Simulation summary

1. BaCaCu (I4mm): PET-OMAD-S (machine-learned potential) (remark: without LO-TO splitting) top optical phonon 155 cm⁻¹
2. CdZn3Se2Te2 (R3m), +1.5% axial strain in the [11-20] direction: PET-OMat-S (machine-learned potential) (remark: without LO-TO splitting) top optical phonon 210 cm⁻¹